{"formula": "clean Ir(111)", "case": "surface Ir atom (bonded to 9 Ir, and to C of the adsorbate; 0.1 Å above the adsorbate-free surface's top heavy atom) beside reacted ZnEt2 (split into C2H5Zn (on Ir) and C2H5 (on Ir)), adsorbate coverage of 0.98 per nm²", "xc": "r2SCAN on r2SCAN+rVV10 geometries", "remark": "other products may be lower", "net Bader charge of the iridium atom in the ground state [e]": 0.07, "Bader charge of Ir with the core hole (hole charge included) [e]": -0.12}